{"compound": "NaLiTa2O6", "space_group": "R3", "system": "-3% uniaxial strain along [1-100]", "method": "PBEsol", "remark": "doubtful", "hole effective mass (harmonic mean over directions) [m_e]": 2.342}
{"compound": "BaMnSb2", "space_group": "I4/mmm", "system": "-0.5% biaxial strain in the (001) plane", "method": "PBE", "cell parameter a [Å]": 4.437, "c-axis length [Å]": 24.65, "volumetric mass density [g/cm^3]": 5.965, "mean NN distance [Å]": 3.044, "minimum first-shell distance around Sb [Å]": 2.731, "first-shell Sb bond distance (max.) [Å]": 3.137, "experimental value": "unstrained BaMnSb2 (D023, I4/mmm): a = 4.53, c = 24.34 Å"}
{"compound": "Pb2ZrTaO6", "space_group": "P4/mmm", "system": "at 12 GPa", "method": "optB88-vdW", "volume [A^3/atom]": 13.4}
{"compound": "MgMnZnN3", "space_group": "Cc", "system": "+2.4% biaxial strain in the (100) plane, other dimensions held", "method": "PBE", "magnetic moment [μB per atom]": 0.33}
{"compound": "AuLi2AsTe4", "space_group": "P-42m", "system": "-2.4% biaxial strain in the (110) plane", "method": "PBE+D4", "volume [A^3/atom]": 29.0}
{"compound": "Li2NbBiO6", "space_group": "R3", "system": "-2.4% uniaxial strain along [1-100], other dimensions held", "method": "PBEsol", "mean NN distance [Å]": 2.000, "minimum first-shell distance around Bi [Å]": 2.055, "first-shell Bi bond distance (max.) [Å]": 2.210}
{"compound": "In5BN6", "space_group": "Cm", "method": "LDA", "theoretical energy band gap [eV]": 0.00}
{"compound": "TiSnS4", "system": "sheet, +3% biaxial strain in its plane", "method": "PBE", "strain energy [meV atom⁻¹]": 15.66, "avg. in-plane σ_2D (tension > 0) [N/m]": 2.127}
{"compound": "CuF", "space_group": "I4/mmm", "method": "WC", "density of states within about 0.2 eV of the Fermi energy [states/eV per atom]": 0.643, "mean magnitude of the group velocity on the Fermi surface [10⁵ m/s]": 1.830, "largest on-site spin moment [Bohr magnetons]": 0.000}
{"compound": "A15 Cr3Ge", "system": "-2% biaxial strain in the (001) plane", "method": "PET-OMAD-S (machine-learned potential)", "strain energy [meV atom⁻¹]": 15.30, "average in-plane stress (tensile positive) [GPa]": -10.92}
{"compound": "B6P3AsSb2", "space_group": "Pm", "method": "SevenNet-0 (machine-learned potential)", "θ_D from the mean sound velocity [K]": 448.7}
{"compound": "fluorite CdF2", "space_group": "Fm-3m", "method": "GW (G0W0 from PBE)", "theoretical energy band gap [eV]": 5.17, "experimental value": "band gap = 8.0 eV (approximate value)"}